Simulation summary

beta-Ti3Au (Pm-3n); linear response in PBEsol; electron-phonon coupling λ 0.38
Na2AgCd5 (I4/mmm); linear response in PBEsol; electron-phonon coupling λ 0.49